(100)-oriented Zr2Al3 surface [Fdd2, No. 43], 4.8 Å thin film; LDA; work function Φ 4.06 eV
Rh5Zn4Si [P4/mmm], (101) surface, 8.7 Å film; PBEsol; work function Φ 4.32 eV
(001)-oriented Ru2Co3 surface [Immm, No. 71], 12.6 Å thin film; HSE06 (remark: doubtful: the run may have ended in a false, metastable or unconverged electronic or spin state); work function Φ 3.99 eV
(111)-oriented cubic K2IrBr6 surface, 11.7 Å thin film; r²SCAN+SOC; work function Φ 5.92 eV
NbMoS2Se2 [C2/m, No. 12], ultrathin sheet, 1L; r²SCAN+D3(BJ) (remark: doubtful); work function Φ 5.82 eV
(110)-oriented ScRhCuAl surface [F-43m, No. 216], 6.5 Å thin film; HISS; work function Φ 4.08 eV
Ta10Nb, (001)-oriented slab, around 7 Å thick, {510} surface in the parent cubic setting, substitutional W on the outermost Ta sites; LDA; work function Φ 4.23 eV
Sc3Ru2Co, (110) film, about 9 Å thick ({110} on the underlying cubic axes); HSE06; work function Φ 3.91 eV
(10-10)-oriented MgZn2-type CaCd2 surface, 15.4 Å thin film; r2SCAN; work function Φ 3.18 eV
Ta2MoPd [P4/mmm], (110) surface, 6.9 Å film; HSEsol; work function Φ 4.74 eV
(100)-oriented BaCuCrAs2 surface [I-4m2, No. 119], 8.1 Å thin film; LDA; work function Φ 3.84 eV
(11-20)-oriented CuSiAsS surface [R3m, No. 160], 5.6 Å thin film; LDA; work function Φ 5.43 eV
CrCo3 [P63/mmc], (0001) surface, 7.8 Å film; PBEsol (remark: doubtful); work function Φ 5.17 eV
(100)-oriented Ta4Al5 surface [I4/mmm, No. 139], 8.8 Å thin film; r2SCAN; work function Φ 3.94 eV
FeCo3 [R-3m], (11-20) surface, 7.4 Å film; HISS (remark: doubtful); work function Φ 4.20 eV
W7Cr6 [R-3m], (10-11) surface, 12.4 Å film; PBEsol; work function Φ 4.55 eV
Mg3Ag3Zn2 [Immm], (100) surface, 8.3 Å film; PBEsol; work function Φ 3.74 eV
(10-10)-oriented Mg3RhPt2 surface [P-3m1, No. 164], 7.6 Å thin film; r²SCAN+SOC; work function Φ 3.97 eV
(11-20)-oriented Au2SnSb surface [R3m, No. 160], 8.3 Å thin film; HISS+SOC; work function Φ 4.46 eV
HfTiSe2Te2 [Cm, No. 8], ultrathin sheet, 3 monolayers; LDA; work function Φ 5.29 eV
InSiTe3, P-on-Si substitution (P_Si) in a sheet, on 1 of 6 sublattice sites; r2SCAN; work function Φ 4.41 eV
MoVS4 [C2/m], sheet, 2 layers; r²SCAN+D3(BJ); work function Φ 6.13 eV
(10-10)-oriented YNiSn surface [P-62m, No. 189], 6.2 Å thin film; HSE06; work function Φ 3.25 eV
(10-10)-oriented In3Se surface [R-3m, No. 166], 4.5 Å thin film; LDA; work function Φ 4.39 eV
(110)-oriented Sc4ZrAg5 surface [P4/mmm, No. 123], 4.7 Å thin film; r2SCAN; work function Φ 3.62 eV
VNi2Ge, (010)-oriented slab, thickness ≈ 8 Å, indices referred to the ordered cell, Pt substituted for the outermost Ni; r2SCAN; work function Φ 4.80 eV
(101)-oriented Nb5IrRh4 surface [P4/mmm, No. 123], 8.4 Å thin film; PBEsol; work function Φ 4.24 eV
Ru4Ir [R-3m], (10-11) surface, 6.9 Å film; BEEF-vdW; work function Φ 4.90 eV
Y4PdNi [C2/c], (001) surface, 10.2 Å film; r²SCAN+rVV10; work function Φ 3.08 eV
(0001)-oriented TiMo4 surface [R-3m, No. 166], 13.6 Å thin film; MGGAC; work function Φ 4.00 eV
stage-2 LiC12, ultrathin sheet, 1L; rev-vdW-DF2; work function Φ 3.52 eV
Sc2CuS, (110)-oriented slab, film thickness ~10 Å, plane indexed on the ordered lattice; PBEsol; work function Φ 3.05 eV